{"compound": "Ag3Sb", "space_group": "#187", "method": "DFT-LDA", "remark": "doubtful: it includes the strain energy of another functional's geometry", "total-energy difference E − E_Pmmn [meV/atom]": 128.8}